Computed values

CoPdGe2 in P21, -3% biaxial strain in the (001) plane, other dimensions held by DFT (PBE) -> density of states within about 0.2 eV of the Fermi energy 0.510 states/eV per atom
BiNb2Ge2Sb in P4mm by DFT-LDA -> density of states within about 0.2 eV of the Fermi energy 0.282 states/eV per atom
beryllium tantalum vanadium carbide Be2TaVC2 in P-6m2, on the lattice of Be2TaVB2 by DFT (PBE) -> density of states within about 0.2 eV of the Fermi energy 0.477 states/eV per atom
FePtPdNi intermetallic in Cmmm by DFT (PBE) -> density of states within about 0.2 eV of the Fermi energy 1.039 states/eV per atom, electron spin polarization in an energy window around EF -52.40 %, largest single-site spin moment (m_max) 3.036 Bohr magnetons